Simulation summary

With rev-vdW-DF2, we obtain for the reaction Rh(acac)(cod)* → Rh(cyclo[CH2CH2CHCHCH2CHCHCH])(acac)* + H* on Rh(111) precovered with 15.9 Zn per nm² (1.57 nm² cell, acac: acetylacetonate, cod: 1,5-cyclooctadiene) a breaking C-H bond distance at the TS of 1.61 Å, a rigid-slab imaginary frequency at the first-order saddle point, given as a positive number of 526 cm-1, a q_ads(TS), net Bader charge of -0.69 e and a ZPVE correction to the forward barrier height of -0.26 eV.
Calculations on the reaction PtCl2(CO)2* → PtCl(CO)2* + Cl* on Si-terminated PtSi(011) (axes b < a < c) precovered with 5.7 Cl per nm² (supercell area of 1.58 nm²) with harmonic transition-state theory on optB88-vdW//rev-vdW-DF2 (remark: the same calculation in rev-vdW-DF2 missed its lab check on clean surfaces' barriers; the saddle has no imaginary mode on a rigid slab; the surface itself rearranges; the saddle is mainly another motion than the bond's breaking; may be too fast, as any rise to the separated fragments isn't counted) yield a 200 °C forward rate constant, log10(k/s⁻¹) of -4.3, a 300 °C forward rate constant, log10(k/s⁻¹) of -1.7, a 400 °C forward rate constant, log10(k/s⁻¹) of 0.2 and a common logarithm of the reaction probability per surface collision from the gas phase at 300 °C, layer blocking not included of -13.9.
With r2SCAN on HSE06 geometries, we obtain for the Hg_Si defect in 4H-SiC (4H polytype, charge +1, spin 3/2, on the hexagonal site of Si, about C3v symmetry, nucleus: Si with 4 C at 1.86 to 1.88 Å, 1.86 Å from the atom with the most spin, mean of 3 alike, the higher in isotropic coupling's size of 2 such) a N↑ − N↓ in the atom's Voronoi cell of 0.007 electrons.
Calculations on the aqueous conversion of [Ru(C4H3O6)(OH)(H2O)2] (octahedral, triplet, ligand bound by 1 alcohol O and 2 carboxyl O, protonated at alcohol O) to [Ru(C4H4O6)(OH)2(H2O)2] (octahedral, singlet, ligand bound by 1 alcohol O and 1 carboxyl O, protonated at alcohol O and carboxyl O) (balanced by liquid water; ligand, in any protonation state: L-tartrate) with ωB97M-V/SMD//B3LYP-D4 with no outer waters (remark: not checked against measurements) yield a standard ΔG at 25 °C of 16.2 kJ mol⁻¹.
With HSE06 on r2SCAN geometries, we obtain for an O atom (bonded to 3 In; 2.04 Å from the defect) at an O vacancy (charge +2; the missing O was bonded to 3 In; nearest metals In at 2.2 Å, In at 2.3 Å, In at 2.4 Å, In at 3.1 Å and In at 3.2 Å) in amorphous-phase In2O3 (remark: such values missed their lab check; a learned potential made the glass; the sign means little, as η is near 1) a ¹⁷O NMR quadrupolar coupling parameter C_Q of 4.38 MHz.
With rev-vdW-DF2, we obtain for the band of the torsion of OH bonded to Hf (one mode per cell) at the reacting site before the step Hf-O-H* + TiCl4 → Hf-O-TiCl3* + HCl (earlier: HfCl4 binds at O-H and loses Cl as HCl, then H2O replaces the grafted group's Cl with OH, releasing HCl (three times)) on α-cristobalite SiO2(101) with 4.9 single silanols per nm² (1.6 nm² cell) (remark: not checked against measurements; less sure, as it couples to atoms that were held) a surface-normal component of the infrared intensity per cell of 17 km/mol.
Calculations on a slab model of the monoclinic Hf0.5Zr0.5O2 (-111) surface (P21/c, free-standing, 6 cation layers) (Hf and Zr in alternate planes, bare, doped with 1 Ce for Hf per 44 Å² cell, dopants in the middle layers) with r2SCAN+rVV10 (remark: not checked against measurements) yield an E_sol per Ce (fluorite CeO2 → monoclinic HfO2) of 0.909 eV per Ce and an absolute value of the change in the vacuum potential jump on dopant incorporation of 0.09 eV.
With LAK on r2SCAN geometries, we obtain for an O atom (bonded to 3 In and 1 Ga; 2.68 Å from the defect) at an O vacancy holding one H (charge +1; as H on metal; the missing O was bonded to 2 In and 1 Ga; nearest metals In at 2.0 Å, Ga at 2.0 Å, In at 2.1 Å, Ga at 3.2 Å and Zn at 3.6 Å) in amorphous In-Ga-Zn-O (In:Ga:Zn = 2:1:2) (remark: such values missed their lab check; a learned potential made the glass; includes a lasting rearrangement of the glass) a ¹⁷O NMR quadrupolar coupling parameter C_Q of 2.29 MHz.
Calculations on an adatom of Al on the Se face on free-standing monolayer MoSSe (Janus 2H) with rev-vdW-DF2 yield a most stable charge state for E_F at midgap of 1 e.
Calculations on the aqueous cleavage of the Si-O bond of Si(OH)3-OHf(OH)3 (a cluster model of a silicate of Hf) by F⁻ (3 further explicit waters, etchant at 1 mol/L, associative path) with r2SCAN-D4/SMD//B3LYP-D4 (remark: this method missed its lab check; the change with temperature is unreliable; the metal has fewer neighbors than in many solids, so may react far more easily than its film; the metal may hold too few waters; forms with a further bridge, which can be much lower, were left out) yield a common logarithm of the transition-state theory (TST) rate per bond per second in 1 molar etchant at 80 °C of 4.6.
Calculations on W on Ge's site in Ge4SeS3 (space group P-1) (an ordered alloy, on the 2i site with 3 S neighbours at a mean 2.44 Å, in the growth that favours it most, with chemical potentials relative to the elements of -1.54 eV for W and 0 eV for Ge) with r2SCAN+rVV10 with HSE06 band edges (remark: not converged with the cell's size; not checked against measurements) yield a defect formation energy of the +2 charge state for E_F at the valence band edge of 2.91 eV.
Calculations on Mn on Zr's site in monoclinic ZrO2 (space group P21/c) (charge 0, spin 3/2, about C1 symmetry, nucleus: Zr with 7 O at 2.06 to 2.28 Å, 3.3 Å from the atom with the most spin) with DFT-HSE06 (remark: hardly checked against measurements for such a metal; the isotropic part is numerically unsure by about 3 MHz; the isotropic part lacks core polarization) yield a ⁹¹Zr isotropic hyperfine coupling constant of -3.36 MHz.